Within r2SCAN meta-GGA, an O atom (bonded to 2 In and 2 Zn; 2.62 Å from the defect) at an O vacancy (charge +2; the missing O was bonded to 1 In, 2 Ga and 1 Zn; nearest metals Ga at 2.2 Å, Ga at 2.2 Å, In at 2.3 Å, Zn at 2.7 Å and In at 3.3 Å) in InGaZnO₄ in the amorphous state (remark: not checked against measurements; a learned potential made the glass; without the cell's charged background, about 0.2 eV higher per unit of positive charge; with the core hole its sign may differ) is found to have a ΔEB(O 1s, initial state) with respect to the pristine-film O average of 0.60 eV and an initial-state chemical shift of the O 1s XPS binding energy from the same atom's defect-free value of 0.10 eV. Within r2SCAN+rVV10, Lu-doped wurtzite GaN with Lu on 8.33% of cation sites ((0001) thin film under +2% biaxial strain, one quasirandom Ga₄₄Lu₄N₄₈ supercell) is found to have an average AIM (Bader) charge of Ga of 1.65 e, an average AIM (Bader) charge of Lu of 1.97 e and an average AIM (Bader) charge of N of -1.68 e. Within DFT-LDA, ZrO₂ in the tetragonal P42/nmc structure with Ca replacing 6.25% of the cations, charge-balanced by vacancies on 3.12% of the O sites (fully relaxed, single Zr₃₀Ca₂O₆₂ SQS) (remark: not checked against measurements) is found to have a pseudocubic lattice parameter, shortest axis of 5.046 angstrom, an intermediate pseudocubic lattice parameter of 5.055 angstrom and a longest edge of the pseudocubic cell of 5.089 angstrom. Within rev-vdW-DF2//r2SCAN+rVV10, the reaction Hf(NMe2)4 → C8H23HfN4* + H* (by C-H scission; Hf(NMe2)4 = tetrakis(dimethylamido)hafnium) at a full inhibitor layer of acetic acid (bound by AcOH + OH* → C2H3O2* + H2O; 3.8 per nm²) on disordered RuO₂/Ru(0001) with 3.8 OH nm⁻², a stand-in for ruthenium's native oxide (simulation cell cross-section 1.57 nm²) (remark: not checked against measurements; a product has no bond to the surface, and might desorb; its electronic state is in doubt; one patch of a glass that a learned potential made) is found to have an adsorbed-product state energy with respect to the isolated reactants of -0.57 eV.